DFT results

Q: What does r2SCAN+rVV10 give for monoclinic (P21/c) HfO2 with Be on 3.12% of the cation sites and compensating vacancies on 1.56% of the O sites (stress-free, one quasi-random Hf31BeO63 cell)?
A: The mean Be charge state from Bader partitioning, positive for electron loss is 1.76 e, the mean Hf charge state from Bader partitioning, positive for electron loss is 2.72 e and the mean O charge state from Bader partitioning, positive for electron loss is -1.37 e.

Q: What does r2SCAN+rVV10 give for polar orthorhombic (Pca21) HfO2 with Be on 3.12% of the cation sites and compensating vacancies on 1.56% of the O sites ((001) film at 0% biaxial strain, one quasi-random Hf31BeO63 cell)?
A: The mean Be charge state from Bader partitioning, positive for electron loss is 1.76 e, the mean Hf charge state from Bader partitioning, positive for electron loss is 2.73 e and the mean O charge state from Bader partitioning, positive for electron loss is -1.37 e.